hydroxylated anatase TiO2(001), with 4.7 terminal OH per nm², C atom (in C11H24HfN3; bonded to H, 2 C and Hf; one of 5 alike) of reacted HfCp(NMe2)3 (turned into C11H24HfN3 (with H from the slab, on O)), coverage 0.78 per nm² by r²SCAN ΔSCF on r²SCAN+rVV10 geometries (remark: its lab check passed, but had no case like this; the real surface's full reconstruction is left out; other products may be lower) → C 1s binding energy (referenced to the vacuum level of the adsorbate-free surface, calibrated to one measured line) 289.77 eV
bond scission of adsorbed SiSiSi that gives Si2* and Si* on ruthenium (10-15) by r²SCAN+rVV10//rev-vdW-DF2 (remark: the same calculation in rev-vdW-DF2 missed its lab check; an adsorbate's atoms are at most weakly bonded to each other; the barrier may be too low, as DFT didn't follow the whole path) → activation barrier relative to the adsorbed reactant 1.05 eV
an extra K atom in amorphous Y2O3, charge +1, Fermi level at mid-gap, mean over cells' lowest sites by DD-PBE0 on r²SCAN geometries (remark: not checked against measurements; a learned potential made the glass; the glass settled further in some cells) → incorporation energy relative to an isolated K atom -1.66 eV
surface reaction SiHF2* → SiHF* + F* on the Si-terminated IrSi(011) surface (axes b < a < c) by RPBE//rev-vdW-DF2 (remark: the saddle has no imaginary mode on a rigid slab; the barrier may be far too high, as the path may not begin at the reactant's lowest pose) → activation barrier relative to the adsorbed reactant 0.42 eV
gas-phase reaction GaMe(NMe2)2 → Ga(NMe2)2 + Me by a collision-limit estimate on PBE0-D3(BJ) (remark: not checked against measurements) → log10(k∞,max/s⁻¹) at 200 °C -16.4, log10(k∞,max/s⁻¹) at 300 °C -10.4, log10(k∞,max/s⁻¹) at 400 °C -6.2
planar-constrained hexagonal h-Al0.67Sc0.33N with 16.7% of the cations replaced by B, ε_xx = ε_yy = +2% referred to the wurtzite phase's (0001) plane, one SQS realization, Al24Sc16B8N48 by LDA (remark: the same calculation in HSE06 missed its lab check) → calculated bandgap energy (counting any defect levels) 1.40 eV
gas-phase reaction Ge(acac)2 → Ge(acac) + acac, acac: acetylacetonato by ωB97M-V//PBE0-D3(BJ) (remark: not checked against measurements) → bond dissociation enthalpy (BDE) at 298 K 348.6 kJ mol⁻¹, reaction Gibbs free energy at 298 K and 1 bar 289 kJ mol⁻¹, reaction Gibbs free energy at 500 K and 1 bar 246 kJ mol⁻¹, reaction Gibbs free energy at 700 K and 1 bar 203 kJ mol⁻¹
the gas-phase dissociative ionization e⁻ + Pd(hfac)2 → Pd(hfac) + hfac⁺ (rearranged) + 2 e⁻, hfac: hexafluoroacetylacetonato by r²SCAN-D4//ωB97X-D3(BJ) (remark: not checked against measurements) → thermodynamic threshold energy at 0 K 13.95 eV
ionization equilibrium [Si(OH)3(H2O)2]⁺ ⇌ H⁺ + [Si(OH)4] + H2O in aqueous media by LC-ωPBE-D3(BJ)/SMD//B3LYP-D4 with no outer waters and a literature proton hydration energy (remark: the same calculation in ωB97M-V/SMD missed its lab check; the method's mean absolute error on like measurements is 4.1 log units) → acid ionization constant (pK_a) at 25 °C -14.8
Cu(111) (clean surface), reaction SiH2I2 → SiHI2* + H* at a full inhibitor layer of aniline (bound by aniline → C6H6N* + ½ H2; 5.4 per nm²), less one molecule per cell,, A = 1.48 nm² per cell by optB88-vdW//r²SCAN+rVV10 (remark: not checked against measurements) → ΔE, separated reactants → adsorbed products 0.00 eV
free-standing (110) slab of monoclinic (P21/c) ZrO2 with 8 cation layers, biaxially strained by +3%, no adsorbates by one-shot HSE06 on r²SCAN+rVV10 orbitals and geometries (remark: not checked against measurements; the k-mesh can miss a band edge) → electron affinity (EA) based on the bulk conduction band edge, averaged over the top and bottom surfaces 1.45 eV
wurtzite GaN with La on 33.3% of the cation sites, (0001) film at +2% biaxial strain, one quasi-random Ga32La16N48 cell by LDA (remark: the same calculation in r2SCAN+rVV10 missed its lab check) → in-plane optical dielectric constant (perpendicular to c) 7.58, electronic contribution-only relative permittivity ε_∞,33, 3 ∥ c 7.41
adsorbed [Al(CH3CH(CH2)CH3)2(acac)] on the aluminum/nickel-terminated (110) surface of NiAl, acac: acetylacetonate by optB88-vdW//rev-vdW-DF2 (remark: the same calculation in rev-vdW-DF2 missed its lab check on binding energies) → ΔG of adsorption at 200 °C and a pressure of 10 Pa, harmonic adsorbate model 0.35 eV, ΔG of adsorption at 300 °C and a pressure of 10 Pa, harmonic adsorbate model 0.71 eV, ΔG of adsorption at 400 °C and a pressure of 10 Pa, harmonic adsorbate model 1.06 eV
aqueous cleavage of the Si-H bond of Si(SiH3)(CH3)(OH)-H (a cluster model of silicon with carbon) by HF, extra explicit waters: 3, etchant: 1 M, mechanism: associative by ωB97M-V/SMD//B3LYP-D4 (remark: this method missed its lab check; in ωB97M-V/SMD it lies below a neighboring minimum, so is no barrier from that side) → free energy of TS1 with respect to the isolated reactants at 25 °C (Si–F formation with 2 H transfers) 67.5 kJ mol⁻¹
the reaction MoO(NH)(OH)Cl2* → MoO(OH)Cl2* + NH* on Mo/N-terminated β-Mo2N(001) by rev-vdW-DF2 (remark: this method puts whole depositions too far uphill) → reaction energy at infinite separation of the adsorbed species -0.82 eV
the product complex of the gas-phase abstraction MoCl5 + SiH3 → MoCl4 + SiH3Cl, triplet by ωB97M-V//ωB97X-D3(BJ) (remark: not checked against measurements) → 298 K enthalpy referenced to the isolated reactants -323.2 kJ mol⁻¹
neutral Ne atom interacting with a neutral Sb atom in vacuum, lowest-energy state found, zero impact parameter, as a function of c.m. collision energy by scalar-relativistic MP2 (remark: not checked against measurements) → internuclear separation at closest approach for E = 1000 eV 0.500 angstrom, internuclear separation at closest approach for E = 3000 eV 0.331 angstrom
gaseous 4-MeC6H4NH2⁺, doublet, cation of: 4-methylaniline by ωB97X-D3(BJ) → lowest Hirshfeld spin population on one C atom that bears no H 0.13, highest Hirshfeld spin population on one C atom that bears no H 0.27, lowest Hirshfeld group spin population ρ_s(CH) -0.01, highest Hirshfeld spin population on one CH group 0.15, Hirshfeld group spin population ρ_spin(CH3) 0.07
GaN(0001), with three F for every four top Ga atoms, etch step *GaF + HF(g) → *GaF-F + H (on 1 N) (HF splitting its H-F bond), N site with initial N–Ga bond lengths of 1.95, 1.95, 1.95 and 1.97 Å, cell area 1.05 nm² by r²SCAN+rVV10 (remark: the polar slab has an unscreened field; the saddle covers only a later part of the step) → Bader charge of the reacting N atom at the transition state -1.68 e, Bader charge of the reacting Ga atom at the transition state 1.81 e, Bader charge of the reacting F atom at the transition state -0.71 e, Bader charge of the reacting H atom at the transition state 0.60 e
gaseous SbMe2(iPr), name: isopropyldimethylantimony by CCSD(T)//ωB97X-D3(BJ) (remark: not checked against measurements) → vertical ionization energy 8.20 eV, IE_ad 7.72 eV
gaseous trimethoxy(phenyl)silane (SiPh(OMe)3), C atom (bonded to H and 2 C; C-C 1.39 Å; the higher in binding energy of 2 such), isolated molecule by r²SCAN ΔSCF on r²SCAN+rVV10 geometries → carbon 1s ionisation energy referred to the vacuum level and calibrated against one measured line 290.19 eV, XPS chemical shift of C 1s vs. C bonded to 4 H in CH4(g) -0.65 eV, C 1s binding-energy shift excluding final-state relaxation, relative to C coordinated to 4 H in gaseous CH4 0.84 eV, screening term in ΔE_B(C 1s) relative to C bound to 4 H in CH4(g) -1.49 eV
cobalt at the coincidence-lattice interface between the (001) faces of Mo and TiN, area per solute 0.79 nm², supercell with 8:9 surface cells, rotation angle 45°, in-plane strains in TiN of -0.7% and -0.7% by PBEsol (remark: the same calculation in r2SCAN missed its lab check; an idealized interface, with no sites tried inside the TiN) → Rice-Wang change in work of separation per solute atom, solute on the TiN fracture surface (negative if embrittling) 4.54 eV
a bilayer of α-In2Se3 (fourfold side down) on α-In2Se3 (fourfold side up) sliding from AcBbA BcCaB to AcBbA CaAbC stacking, at -1% biaxial strain, sites lettered from the bottom, anions in capitals by optB86b-vdW (remark: not checked against measurements; a layer's own planes slip at some shifts, so it may keep its form only by symmetry) → unit-cell parameter frozen at the single-layer value for the imposed strain 4.007 angstrom, change in the vacuum-to-vacuum electric potential difference, top minus bottom 27.7 mV, switchable 2D sheet polarization (half the size of the change in dipole per area normal to the plane) 0.123 pC/m
bilayer of MoSSe (S-Mo-Se from the bottom) in AbA BaB stacking, registry given bottom first, anions in caps by LDA (remark: not checked against measurements) → absolute VBM position (referenced to the vacuum above) -4.751 eV, E_CBM − E_vac (top side) -3.861 eV